Computed values

fluorite-type CoSi2 (Fm-3m, No. 225), As substituting for Si (As_{Si}), site fraction 1/16 / r2SCAN / DOS near E_F (about ±0.4 eV): 0.289 states/eV per atom
Al1 Ga1 In2 S6 (R3, No. 146) / PBE / volume per atom: 20.4 A^3/atom
InGaAlAs3, (010) film, about 10 Å thick ({100} on the underlying tetragonal axes), with Sb for the outermost As / HSE06@PBE / VBM depth below vacuum: 4.70 eV
PtCuAl4 (I422), (100) surface, 9.2 Å film / PET-OMat-S (machine-learned potential) / surface formation energy: 1.23 J m⁻²
(100)-oriented C1 Ge2 Pb2 Sn1 surface (I-4m2, No. 119), slab thickness = 6.2 Å / rev-vdW-DF2 (remark: doubtful: it includes the strain energy of another functional's geometry) / surface formation energy: 0.30 J m⁻²
GeSi3O8 (C2) / PBE / calculated max. energy gap near E_F: 4.812 eV / calculated energy gap between occupied and unoccupied states: 4.812 eV
(100)-oriented Al1 Ca1 La1 O4 surface (I4mm, No. 107), slab thickness = 7.4 Å / r2SCAN / EA: 1.27 eV
pyrite FeS2 (Pa-3), (001) surface, 10.6 Å film / PET-OMat-S (machine-learned potential) / surface formation energy: 0.97 J m⁻²